We ran WC on substitutional I on the Te site (ITe) in NiAs-type CrTe (x_I = 16.7%) and found that its density of states N(E) averaged over approximately E_F ± 0.4 eV is 0.669 states/eV per atom, its spin polarization near the Fermi level is 35.99 %, its M_tot per cell is 22.12 μ_B and its largest on-site spin moment is 3.208 μ_B.
We ran TPSS on hexagonal close-packed Pd (remark: doubtful) and found that its density of states N(E) averaged over approximately E_F ± 0.4 eV is 1.672 states/eV per atom.
We ran GGA-PBE on Ti2HfCN2 (P3m1) and found that its density of states N(E) averaged over approximately E_F ± 0.4 eV is 0.354 states/eV per atom.
When shandite Rh3Sn2S2 (R-3m) is calculated with GGA-PBEsol, the density of states N(E) averaged over approximately E_F ± 0.4 eV is 0.450 states/eV per atom.
We ran LDA on ZrTi3Nb2N6 (P4/mmm) and found that its density of states N(E) averaged over approximately E_F ± 0.4 eV is 0.415 states/eV per atom.
We ran r²SCAN on a neutral Nb monovacancy (VNb) in Ti2NbN3 (P-1) (supercell of 24 atoms) and found that its density of states N(E) averaged over approximately E_F ± 0.4 eV is 0.360 states/eV per atom.
When substitutional B on the N site (BN) (site 2 of 2) in Nb4CN3 (Cmmm) (x_B = 8.33%) is calculated with GGA-PBE, the density of states N(E) averaged over approximately E_F ± 0.4 eV is 0.390 states/eV per atom.
When YRe2GeC (Cmcm) is calculated with GGA-PBEsol, the density of states N(E) averaged over approximately E_F ± 0.4 eV is 0.537 states/eV per atom.
We ran GGA-PBE on a neutral Te monovacancy (VTe) in TaNbS2Te2 (P-6m2) (supercell of 24 atoms) (remark: doubtful) and found that its density of states N(E) averaged over approximately E_F ± 0.4 eV is 0.641 states/eV per atom.
When a neutral Sr monovacancy (VSr) in Sr2CuO3 (Immm) (supercell of 30 atoms) is calculated with GGA-PBE (remark: doubtful: the average over energy may be far from the value at the Fermi level itself, and can even change the other way), the density of states N(E) averaged over approximately E_F ± 0.4 eV is 0.182 states/eV per atom.
When β-tin-type InSb (I-4m2) (under -0.8% of biaxial strain in the (001) plane) is calculated with GGA-PBEsol, the density of states N(E) averaged over approximately E_F ± 0.4 eV is 0.405 states/eV per atom.
We ran r²SCAN on WGeSi (I4mm) and found that its density of states N(E) averaged over approximately E_F ± 0.4 eV is 0.149 states/eV per atom.